First-principles data

According to HSE06, orthorhombic Ag2GeTe3 [Cmc2_1] (with the lattice vectors of Ag2SiTe3) has a computed smallest direct gap of 0.763 eV. At the HSEsol level, ZnHfN2 [I-42d] (+0.8% biaxial strain in the (001) plane) shows a computed smallest direct gap of 3.789 eV. According to HSE06, Cs3Au2I [Immm] (-2% uniaxial strain along [001]) has a computed smallest direct gap of 3.324 eV, an energy relative to the unstrained cell of 0.553 meV/atom and a uniaxial stress, positive in tension of -0.161 GPa. At the r2SCAN level, rhombohedral In3GaP3Sb [R3m] (-1.5% uniaxial deformation along [1-100]) shows a computed smallest direct gap of 0.360 eV. According to HSE06, rhombohedral AcRhH6 [R-3m] (biaxially strained by -1% in the (0001) plane) has a computed smallest direct gap of 3.345 eV, an energy relative to the unstrained cell of 0.931 meV/atom and a mean in-plane stress, positive in tension of -1.509 GPa. At the HSE06 level, cubic BaSrSi4 [F-43m] (with the lattice vectors of BaSrAl4) shows a computed smallest direct gap of 1.081 eV. At the r2SCAN level, corundum-type In2S3 (biaxially strained by -2% in the (11-20) plane) shows a computed smallest direct gap of 1.327 eV. Experiment gives unstrained In2S3 (β, tetragonal, spinel type, I41/amd) a smallest direct gap of 2.03 eV. According to r²SCAN+D3(BJ), monoclinic TeSe2 [C2/m] (+2% strain along the [001] axis, no transverse cell relaxation) has a computed smallest direct gap of 0.811 eV. According to DD-RSH-CAM, trigonal Y2CN2O2 [P-3m1] (biaxially strained by +1.5% in the (0001) plane) has a computed smallest direct gap of 6.095 eV. According to HSE06+D3(BJ), Sb2Se2Te [R3m] (-3% uniaxial strain along [0001]) has a computed smallest direct gap of 0.323 eV, an energy relative to the unstrained cell of 3.650 meV/atom and a uniaxial stress, positive in tension of -1.479 GPa. At the HSE06 level, CdSiAsP [I212121] (on the lattice of ZnSiAsP) shows a computed smallest direct gap of 2.021 eV. According to optB86b-vdW, monoclinic Y4S2TeSeH4 [C2/m] has a computed smallest direct gap of 1.950 eV.